Calculated properties

thermal atomic layer deposition of Co on Co(0001) with Co[MeC(NMe)2]2 as precursor and SiH₄ as co-reactant, doses: 10 Pa for 2 s then 100 Pa for 10 s, with 5 s purges, Me-amd: N,N'-dimethylacetamidinate | a mean-field microkinetic model on r2SCAN+rVV10//rev-vdW-DF2 (worse than guessing on published processes) (remark: this model missed its lab check; the model has no sink for the precursor's carbon, so any that stays limits growth; the precursor may be bound too weakly, as this method favours another spin; saturation is unsure, as dense layers rebuild the surface; no growth of Co, with solid Si favoured; that may be false, as this functional puts deposition too far uphill) | net Co growth per cycle (100 °C): 0.0054 atoms/nm² | net Co growth per cycle (200 °C): 0.00 atoms/nm² | net Co growth per cycle (300 °C): 0.00 atoms/nm² | net Co growth per cycle (400 °C): 0.00 atoms/nm²
thermal ALD of CoAl on Al/Co-terminated CoAl(110) from Co(acac)3, then Al(CH3)3, then H2, doses: 10 Pa for 2 s then 100 Pa for 10 s then 100 Pa for 10 s, with 5 s purges, acac: acetylacetonate | a mean-field microkinetic model on optB88-vdW//rev-vdW-DF2 (worse than guessing on published processes) (remark: this model missed its lab check; the model has no sink for the precursor's carbon, so any that stays limits growth; the cycles deposit an excess of the co-reactant's metal, with solid Al2O3 favoured) | net Co growth per cycle (300 °C): 0.14 atoms/nm²
CoSi₂-on-CoSi₂(110) thermal ALD (Co/Si-terminated starting surface, Co₂(CO)₈ pulse then SiH₃N(CH₃)₂ pulse), doses: 10 Pa for 2 s then 100 Pa for 10 s, with 5 s purges | a mean-field microkinetic model on RPBE//rev-vdW-DF2 (worse than guessing on published processes) (remark: this model missed its lab check; growth from the precursor alone may be false; the model has no sink for the precursor's carbon, so any that stays limits growth; saturation is unsure, as dense layers rebuild the surface; self-limited growth, off the film's composition, with solid C favoured) | net Co growth per cycle (300 °C): 0.83 atoms/nm² | net Si growth per cycle (300 °C): 0.83 atoms/nm²